DFT results

InGaAl2N4 [I-4, no. 82], (100) face, 4.6 Å thick film; PBE; ionization energy 4.30 eV
AlB5N6 [Cm, no. 8], 2D sheet, 1-layer-thick film; LDA (remark: doubtful); ionization energy 5.88 eV